Calculated properties

[r²SCAN] Hf2ZnCaN4 in C2/m, no. 12: calculated minimum direct band gap = 1.99 eV
[r2SCAN+rVV10] Tl2Hg2Cd4Te7 in P42nm: calculated minimum direct band gap = 1.43 eV